{"compound": "HfRhGe", "space_group": "P-62m, #189", "system": "biaxially strained by +2% in the (0001) plane", "method": "GGA-PBEsol", "electronic DOS in a window of about ±0.2 eV centered on the Fermi energy [states/eV per atom]": 0.782, "mean biaxial stress (tension positive) [GPa]": 3.740}